Computed values

r2SCAN+rVV10 predicts that a slab model of the tetragonal Hf0.5Zr0.5O2 (101) surface (P42/nmc, free-standing, 5 cation layers) (indexed on a 3.6 × 3.6 × 5.2 Å cell, Hf and Zr in alternate planes, with 1 × (O added as a peroxide) on each face per 45 Å² cell) (remark: the same calculation in HSE06 missed its lab check; the k-mesh can miss a band edge) has an ionization energy from the bulk VBM averaged over both surfaces of 8.25 eV. r2SCAN+rVV10 gives a freestanding (100)-oriented antipolar Pbca ZrO2 thin film with a thickness of 12 cation layers (indexed on a 10.1 × 5.3 × 5.1 Å cell, bare) (remark: not checked against measurements; the k-mesh can miss a band edge) an IP (average of both sides) of 7.38 eV, a mean of the top- and bottom-surface EAs of 3.34 eV and a computed VBM–CBM gap (counting any surface states) of 4.0 eV. one-shot HSE06 on r2SCAN+rVV10 orbitals and geometries predicts that a freestanding (100)-oriented antipolar Pbca HfO2 thin film with a thickness of 6 cation layers (indexed on a 10.0 × 5.2 × 5.0 Å cell, at -3% biaxial strain, bare) (remark: this method missed its lab check; it may have no barrier to the lower form; only metastable; the k-mesh can miss a band edge) has an ionization energy from the bulk VBM averaged over both surfaces of 9.02 eV.